compound & space group & system & functional & remark & isotropic ¹H HFCC a$_{iso}$ [MHz] & ¹H dipolar hyperfine coupling T (A∥ = a$_{iso}$ + 2T) [MHz] & site spin magnetisation (Voronoi-cell integration) [electrons] \\
\hline
sinoite (Si$_2$N$_2$O) & - & N-H pair (N$_{O}$–H$_{i}$), charge +1, spin 1/2, about Cs symmetry, nucleus: H with 1 N at 1.03 Å, part of the defect, 1.03 Å from the atom with the most spin & DD-PBE0 on HSE06 geometries & - & -47.0 & 23.7 & 0.029 \\
monoclinic HfO$_2$ & - & H-H pair (H$_{i}$–H$_{i}$), charge -1, spin 1/2, about Ci symmetry, nucleus: H with 1 H at 0.84 Å and 2 Hf at 2.05 to 2.48 Å, part of the defect and with the most spin, mean of 2 alike & DD-PBE0 on HSE06 geometries & this charge is never the stable one & 138 & 14.0 & 0.208 \\
α-Al2O3 & R-3c & interstitial H next to interstitial H, charge -1, spin 1/2, about C1 symmetry, nucleus: H with 2 Al at 1.91 to 1.94 Å and 6 O at 2.01 to 2.05 Å, part of the defect and with the most spin & r²SCAN on HSE06 geometries & this charge is never the stable one & 1437 & 8.52 & 0.650 \\
α-quartz SiO$_2$ & P3$_2$21 & vacancy-H pair (Vac$_{Si}$–H$_{i}$), charge -2, spin 1/2, about C1 symmetry, nucleus: H with 1 O at 1.07 Å, part of the defect, 2.52 Å from the atom with the most spin & DD-PBE0 on HSE06 geometries & - & 0.18 & 5.05 & 0.003 \\
3C-SiC & - & vacancy-H pair (Vac$_{Si}$–H$_{i}$), 3C polytype, charge -1, spin 1, about C3v symmetry, nucleus: H with 1 C at 1.10 Å, part of the defect, 2.5 Å from the atom with the most spin & DD-PBE0 on HSE06 geometries & - & 0.02 & 0.54 & 0.037 \\